compound & system & method & remark & result \\
\hline
free-standing (001) slab of tetragonal (P42/nmc) Hf$_{0.5}$Zr$_{0.5}$O$_{2}$ with 6 cation layers & indexing cell 3.6 × 3.6 × 5.2 Å, alternate-plane Hf/Zr order, substitution per face: 2 × (2 F for one O) per 26 Å² & PBEsol on r2SCAN+rVV10 geometries & not checked against measurements; the bare film is only metastable; it may have no barrier to the lower form; only metastable & reaction energy relative to the bare film per O replaced by 2 F, consuming HF and releasing H$_{2}$O (negative if favorable) -1.746 eV \\
a free-standing (011) film of 8 cation layers cut from polar orthorhombic (Pca21) ZrO2 & polar axis c, with 2 × (OH⁻ added on the positive face and H⁺ added on the negative face) per 38 Å² cell & one-shot HSE06 on r2SCAN+rVV10 orbitals and geometries & not checked against measurements; includes the effect of the field from its faces' net charge; the bare film is only metastable; it may have no barrier to the lower form; only metastable & energy of reaction of the pristine film with H$_{2}$O, per charge pair formed on its faces (negative if exothermic) -1.345 eV \\